DFT results

Calculations on monoclinic As3 Be2 P1 Sn2 in C2 with perturbation theory (r²SCAN) yield an ε_inf specified in the AMSET settings of 11.0.